## AgBF4 (Cmcm)
LAK results
computed bandgap: 3.4 eV

## α-MoSi2 (I4/mmm), +2.4% strain along the [001] axis, no transverse cell relaxation
PET-MAD-S 1.6 (machine-learned potential) results
lowest ω_opt(Γ) (< 0 if imaginary): 253.4 cm-1